GeHf$_2$(1 0 1) surface in I4/mcm, #140, 10.2 Å film; r²SCAN; work function 3.51 eV
CrNTa(10-10) surface in P31m, #157, 13.1 Å film; HISS (remark: doubtful: this k-mesh is coarse for a metal); work function 3.73 eV
AgTe$_8$V$_4$(0 0 1) surface in F-43m, #216, 5.4 Å film; LDA; work function 5.09 eV
CoRuTa(10-10) surface in P6$_3$/mmc, #194, 7.3 Å film; PBEsol; work function 4.15 eV
Pd2AuCuSn4 in P-3m1, (11-20) surface, 10.3 Å film; LDA; work function 4.66 eV
C$_4$NiSc$_3$(1 0 0) surface in Immm, #71, 3.4 Å film; r²SCAN; work function 3.13 eV
Hf4CN in I41md, (110) surface, 8.0 Å film; vdW-DF2; work function 3.79 eV
Ir$_2$NiPd(11-20) surface in R-3m, #166, 5.4 Å film; SOGGA; work function 5.08 eV
GaHf$_2$Nb, slab cut parallel to the (110) plane, about 7 Å thick, with Al for the outermost Ga; LDA; work function 4.64 eV
Sc3Ru2Pt, (101) film, about 12 Å thick ({310} on the underlying cubic axes), with Fe for the outermost Ru; PBEsol; work function 3.36 eV
Fe$_3$La$_2$(10-10) surface in P-3m1, #164, 10.5 Å film; r²SCAN (remark: doubtful); work function 3.05 eV
rhenium ditelluride (ReTe$_2$), slab cut parallel to the (001) plane, about 13 Å thick; r2SCAN+rVV10; work function 4.75 eV